With HSE06, we obtain for Ir on Zn's site in wurtzite ZnO in P63mc (charge +1, spin 1, about Cs symmetry, nucleus: Zn with 4 O at 1.95 to 1.96 Å, 3.4 Å from the atom with the most spin, mean of 2 alike) (remark: the isotropic part lacks core polarization) an isotropic ⁶⁷Zn hyperfine coupling a of 4.76 MHz and an axial ⁶⁷Zn hyperfine coupling b (A∥ = a + 2b) of 0.58 MHz.